{"compound": "ordered Sn₀.₅Ge₀.₅O₂", "space_group": "#65", "system": "biaxial ε∥ = -1%, (001) plane", "method": "PBEsol", "longest distance from Sn to its first shell of neighbours [Å]": 2.057, "strain normal to the (001) plane [%]": 0.728}
{"compound": "ordered HfSn₀.₅Ge₀.₅O₄", "space_group": "#65", "system": "biaxial ε∥ = +1%, (001) plane", "method": "PBEsol", "longest distance from Sn to its first shell of neighbours [Å]": 2.098, "strain normal to the (001) plane [%]": -0.609}
{"compound": "HfSnO₄", "space_group": "#51", "system": "biaxial ε∥ = -4.5%, (100) plane", "method": "r2SCAN", "longest distance from Sn to its first shell of neighbours [Å]": 2.095, "strain normal to the (100) plane [%]": 3.243}
{"compound": "Ni3Cu3Sn2", "space_group": "Pmm2", "system": "at 2 GPa", "method": "PBE", "longest distance from Sn to its first shell of neighbours [Å]": 2.741, "change in volume [%]": -1.403}
{"compound": "MgSnH₃", "space_group": "#63", "system": "under 2 GPa", "method": "PBEsol", "longest distance from Sn to its first shell of neighbours [Å]": 2.469, "change in volume [%]": -4.654}
{"compound": "Ag₃Cu₃Sn₂", "space_group": "#6", "system": "biaxial ε∥ = +3%, (001) plane", "method": "PBEsol", "longest distance from Sn to its first shell of neighbours [Å]": 3.076, "strain normal to the (001) plane [%]": -2.369}
{"compound": "ZrAg₅Sn₂", "space_group": "#25", "system": "biaxial ε∥ = +2%, (100) plane", "method": "r2SCAN", "longest distance from Sn to its first shell of neighbours [Å]": 3.482, "strain normal to the (100) plane [%]": -1.722}
{"compound": "ordered Sn₀.₅Ge₀.₅Se₀.₅S₁.₅", "space_group": "#1", "method": "PBEsol", "longest distance from Sn to its first shell of neighbours [Å]": 2.540}